{"formula": "Mn₂AsPS₆", "case": "atomically thin sheet", "xc": "r2SCAN", "remark": "doubtful: it includes the strain energy of another functional's geometry", "ΔE_mix vs. isostructural 2D MnPS₃ and 2D MnAsS₃ [meV/atom]": 89.20}